At the transition-state theory on r2SCAN+rVV10 level, a single ruthenium adatom on Ta(110) whose surface layer is a quarter In (remark: not checked against measurements; the added element's arrangement is assumed; the prefactor is assumed, and may be tenfold off) shows a single-path rate of place exchange between adatom and surface atom at 25 °C of 1.6e-14 s⁻¹, a single-path rate of place exchange between adatom and surface atom at 100 °C of 3e-09 s⁻¹, a single-path rate of place exchange between adatom and surface atom at 250 °C of 0.0031 s⁻¹ and a single-path rate of place exchange between adatom and surface atom at 400 °C of 6.7 s⁻¹.

According to transition-state theory on PBEsol with r2SCAN+rVV10's prefactor, a single Ir adatom on Cu(110) under 3% of biaxial compression (remark: not checked against measurements; the adatom is metastable, as it's lower once it enters or rearranges the surface; the adatom is partly embedded, or the surface buckles under it; the prefactor is assumed, and may be tenfold off; only a scale, as the barrier is under 3 kT) has a single-path rate of place exchange between adatom and surface atom at 25 °C of 1.5e+12 s⁻¹, a single-path rate of place exchange between adatom and surface atom at 100 °C of 1.9e+12 s⁻¹, a single-path rate of place exchange between adatom and surface atom at 250 °C of 2.5e+12 s⁻¹ and a single-path rate of place exchange between adatom and surface atom at 400 °C of 2.9e+12 s⁻¹.

At the transition-state theory on PBEsol with r2SCAN+rVV10's prefactor level, a single Mo adatom on Mo(110) with Sn in a quarter of its top layer (remark: not checked against measurements; the added element's arrangement is assumed; the prefactor is assumed, and may be tenfold off) shows a single-path rate of place exchange between adatom and surface atom at 25 °C of 1.1e-23 s⁻¹, a single-path rate of place exchange between adatom and surface atom at 100 °C of 1.5e-16 s⁻¹, a single-path rate of place exchange between adatom and surface atom at 250 °C of 2.1e-08 s⁻¹ and a single-path rate of place exchange between adatom and surface atom at 400 °C of 0.00070 s⁻¹.

According to transition-state theory on RPBE with r2SCAN+rVV10's prefactor, an individual W ad-atom on W(110) whose topmost layer has one in four atoms replaced by Sn (remark: not checked against measurements; the added element's arrangement is assumed; the prefactor is assumed, and may be tenfold off) has a single-path rate of place exchange between adatom and surface atom at 25 °C of 4.5e-19 s⁻¹, a single-path rate of place exchange between adatom and surface atom at 100 °C of 6.6e-13 s⁻¹, a single-path rate of place exchange between adatom and surface atom at 250 °C of 7.1e-06 s⁻¹ and a single-path rate of place exchange between adatom and surface atom at 400 °C of 0.056 s⁻¹.

At the transition-state theory on PBEsol with r2SCAN+rVV10's prefactor level, an isolated Cu adatom on 2 ML of pseudomorphic Cu on Ru(0001) (remark: not checked against measurements; the added element's arrangement is assumed; the prefactor is assumed, and may be tenfold off) shows a single-path rate of place exchange between adatom and surface atom at 25 °C of 52000 s⁻¹, a single-path rate of place exchange between adatom and surface atom at 100 °C of 1.8e+06 s⁻¹, a single-path rate of place exchange between adatom and surface atom at 250 °C of 1e+08 s⁻¹ and a single-path rate of place exchange between adatom and surface atom at 400 °C of 9.4e+08 s⁻¹.